Simulation summary

compound  case  functional  remark  result
chd adsorbed on Ru(0001) precovered with 2.9 tmm per nm²  1.02 nm² cell, chd: 1,3-cyclohexadiene, tmm: trimethylenemethane  rev-vdW-DF2  -  d_max(C-C) within the adsorbate 1.53 Å
N vacancy close to the interface between SiO2 and the underlying Si3N4  a-Si3N4 side, 5.0 Å from interface 2, site with 3 Si nearest neighbors  HSE06  one site in one model; not converged with the cell's size; this method missed its lab check  U_eff = E(q+1) + E(q−1) − 2E(q) at q = -1 3.28 eV; U_eff = E(q+1) + E(q−1) − 2E(q) at q = -2 0.42 eV
krutaite (CuSe2)  r2SCAN-optimized geometry  LAK + Boltzmann transport with a constant mean free path  the same calculation in r2SCAN missed its lab check  Hall carrier density at 295 K from the absolute value of the average Hall coefficient 2.99 ×10²² cm⁻³; Hall mobility per nanometre of carrier mean free path (T = 295 K) 1.36 cm²/(V s)
low-density amorphous InGaZnO4 (4.75 g/cm³)  Ga atom (bonded to 4 O; 3.96 Å from the defect) at an O vacancy (charge 0; the missing O was bonded to 2 In and 1 Ga; nearest metals Ga at 1.4 Å, In at 1.7 Å, In at 2.3 Å, Ga at 3.3 Å and Zn at 3.8 Å)  r2SCAN  such values missed their lab check; a learned potential made the glass  ⁷¹Ga QCC (C_Q) 12.6 MHz; electric field gradient asymmetry parameter 0.69
gas-phase reaction BMe2(SMe) → BMe2 + SMe  -  PBE0-D3(BJ)  not checked against measurements  DH_298 (bond dissociation enthalpy) 434.8 kJ/mol; reaction entropy change at 298 K, 1 bar 175 J/(mol K)
Si  substitutional copper, charge +1, spin 1, about C3v symmetry, nucleus: Si with 4 Si at 2.36 Å, 7.7 Å from the atom with the most spin, mean of 6 alike  DD-PBE0 on HSE06 geometries  the ground state is unsure; the isotropic part lacks core polarization  ²⁹Si isotropic hyperfine coupling constant -1.82 MHz; anisotropic ²⁹Si hyperfine constant b (A∥ = a + 2b) -1.01 MHz
gas-phase dissociative ionization e⁻ + FeCpCl(CO) → FeCpCl + CO⁺ + 2 e⁻  -  r2SCAN-D4//ωB97X-D3(BJ)  not checked against measurements; a ground state's spin is unsure  thermodynamic threshold energy at 0 K 14.82 eV
L12 Al3Sc(111) / about 10 Å of melt-quenched TaN / L12 Al3Sc(111) junction  lowest-energy pick from 3 small samples, bottom up, close-packed rows parallel, leads twinned with respect to each other  r2SCAN  a learned potential made the glass; the film has reacted with the leads  bottom Al3Sc net charge per area (Bader partitioning) 6.8 e/nm²; Q_Bader/A of the TaN -18.6 e/nm²; net areal Bader charge of the upper Al3Sc layer 11.8 e/nm²
low quartz (SiO2)  fluorine–hydrogen complex (F_i–H_i), charge +1, spin 1/2, about C1 symmetry, nucleus: Si with 4 O at 1.60 to 1.63 Å, 3.06 Å from the atom with the most spin  HSE06  HSE06, which gave the structure, may spread the hole too far; the isotropic part lacks core polarization  ²⁹Si isotropic hyperfine coupling constant 1.79 MHz; anisotropic ²⁹Si hyperfine constant b (A∥ = a + 2b) -0.67 MHz
scission of a ring bond in cyclo[C(CH2CH3)(O)CHCHCHCH]*, yielding CH3CH2C(O)CHCHCHCH*, on Co(0001)  -  r2SCAN+rVV10//rev-vdW-DF2  the same calculation in rev-vdW-DF2 missed its lab check  activation energy from the adsorbed reactant 0.64 eV
cleavage of free BH2(AsH3)⁺ into BH2 and AsH3 with the charge remaining on BH2  -  ωB97M-V//ωB97X-D3(BJ)  not checked against measurements  D(0 K) 2.75 eV
Al2O3 on Si(001)  O atom (bonded to 1 Si at 1.66 Å and 2 Al at 1.93 to 1.97 Å; 0.9 Å into the amorphous Al2O3 from the interface) in a stack  HSE06  one small model of the interface  q_O (IAO, ground state) -0.86 e